Computed values

Ca2NiTeO6 in P21/c, (011) surface; HSE06, as a correction to r2SCAN+U+rVV10 (remark: about 1.0 eV more on a face of like energy); ionisation energy by HSE06 6.07 eV; electron affinity by HSE06 at the most stable face 1.83 eV
BaAl2Ge2 in Pnma, (001) surface; r2SCAN; adsorption energy of whole NH3 in r2SCAN -0.68 eV
ScIn3S6 in R3; r2SCANh; calculated band gap 2.5 eV
Tl3AsO4 in P63; r2SCAN+rVV10; density 7.93 g/cm³; energy above competing phases -80 meV/atom; cohesive energy 3.89 eV/atom
HfAl8C7 in R-3m; HSE06; volume 12 Å³ per atom
boron carbide (B4C) in Cm, iron substitutional on boron; r2SCAN, against HSE06's band edges; defect's donor level, below the conduction-band bottom 2.28 eV; defect's acceptor level, above the valence-band top 2.48 eV; defect's deepest level, from the nearer band edge 1.52 eV
samarium oxyfluoride (SmOF) in R-3m, (0001) slab; r2SCAN (remark: 4f levels left out); ionization potential 6.5 eV
Hg2CdS3 in Cmc2_1; the study of doping limits (r2SCAN+rVV10, against HSE06's band edges); p-type doping limit above the valence-band top 0.17 eV; n-type doping limit below the conduction-band bottom -0.66 eV
Y4ThPd15 (001) in P4/mmm; r2SCAN; surface energy 1.6 J/m²
Ag2BeSiS4 in I-4; r2SCAN; calculated least direct gap 2.85 eV
TiV2B4 (001) in Immm; r2SCAN; surface energy 4.0 J/m²
PrBi2O4Br in P4/mmm; HSE06 (remark: 4f levels left out); calculated least direct gap 2.88 eV; calculated band gap with spin-orbit coupling 1.97 eV